Crystal & Symmetry & Method & Lanthanum electric field gradient (Vzz) [×10²¹ V/m²] & (Vxx − Vyy)/Vzz at the La site & Magnitude of CQ(La) [MHz] & Highest NQR transition frequency for La [MHz] \\
\hline
La1 Sc3 Te6 & P21/m, No. 11 & r2SCAN+rVV10 & 2.43 & 0.92 & 12.1 & 2.36 \\